First-principles data

compound & symmetry & functional & noncollinear stabilization energy relative to the most stable collinear configuration [meV per magnetic atom] & frozen-geometry noncollinear (NCL) energy gain [meV per magnetic atom] & energy gain of noncoplanar order over the lowest coplanar or collinear state [meV per magnetic atom] & stabilization energy of the most stable spin configuration found, collinear or not, relative to the trial's own configuration [meV per magnetic atom] & spin-spin angle θ$_{ij}$ of the nearest noncollinear pair [deg] & energy gain of the most stable spin configuration, collinear or otherwise, over ferromagnetic alignment [meV per magnetic atom] \\
\hline
hexagonal thulium manganite & P6$_3$cm & r2SCAN meta-GGA & 7.0 & 7.0 & 0.0 & 7.0 & 120 & 62 \\